First-principles data

Q: What does HSE06 on r2SCAN geometries give for an O atom (neighbours In at 2.15 Å (which has 4 O), In at 2.16 Å (6 O), Zn at 2.27 Å (5 O), In at 2.29 Å (5 O); 3.55 Å from the defect) at an O vacancy holding one H (charge 0; as H on metal; the missing O was bonded to 2 In and 1 Ga; nearest metals Ga at 1.7 Å, In at 2.6 Å, Ga at 2.9 Å, Zn at 3.2 Å and Ga at 3.5 Å) in a-InGaZnO4 (low density, 5.53 g/cc) (remark: not checked against measurements; a learned potential made the glass; it may ionize in a larger cell; this form is never the stable one in HSE06)?
A: The ¹⁷O isotropic hfcc is -88.0 MHz, the smallest-magnitude principal component of the oxygen-17 hyperfine interaction is -78.0 MHz, the principal value of A(¹⁷O) with the second-largest magnitude is -79.0 MHz and the largest-magnitude principal component of the oxygen-17 hyperfine interaction is -107 MHz.